hydrolysis of the Si–O bond in the SiO2 cluster model Si(OSiH3)2(OH)-OH by H2O in aqueous solution, 3 further explicit waters, in pure water, associative path by LC-ωPBE-D3(BJ)/SMD//B3LYP-D4 (remark: this method missed its lab check; in ωB97M-V/SMD it lies below a neighboring minimum, so is no barrier from that side) → ΔG(TS2, 2 H transfers) vs. separated reactants at 25 °C 84.2 kJ/mol, relative Gibbs energy of the third transition state (hydrogen transfer, 25 °C, separated reactants = 0) 75.2 kJ/mol, G_rel of the 4th TS (Si–O bond-breaking step, 25 °C, separated reactants as reference) 52.8 kJ/mol
V-O bond breaking by HF(aq) plus H3O⁺(aq) in V2O5 modeled as a VO(OH)2-OVO(OH)2 cluster, 3 further explicit waters, etchant at 1 mol/L, its parts already together, a path on which the metal first binds the new group by PBE0-D3(BJ)/SMD//B3LYP-D4 (remark: this method missed its lab check; no saddle was found, so a constrained structure stands in for it; a structure keeps a stray imaginary mode; includes the metal's uptake of water; the metal may hold too few waters; forms with a further bridge, which can be much lower, were left out) → free energy of the second transition state (V–O bond breaking) relative to the isolated reactants at 25 °C 55.3 kJ/mol
aqueous cleavage of the Si-O bond of Si(OH)2F-OH by HF2⁻ with NH4⁺, 3 further explicit waters, etchant at 1 mol/L, its parts already together, associative path by LC-ωPBE-D3(BJ)/SMD//B3LYP-D4 (remark: this method missed its lab check; in ωB97M-V/SMD it lies below a neighboring minimum, so is no barrier from that side) → relative Gibbs energy of TS2 (hydrogen transfer, 25 °C, separated reactants as zero) 14.9 kJ/mol
aq. H2O2 oxidation of Ga(OH)2(H2O)-AsH2 (Ga-As bond, GaAs cluster model), 6 further explicit waters, etchant at 1 mol/L, multistep oxidation by ωB97M-V/SMD//B3LYP-D4 (remark: this method missed its lab check; probably too high, as this functional overestimates saddles with a long O-O bond; includes the metal's uptake of water; the metal may hold too few waters) → ΔG(isolated reactants → TS2) at 25 °C (As-O formation, Ga-As and O-O cleavage and H transfer in TS2) 108.1 kJ/mol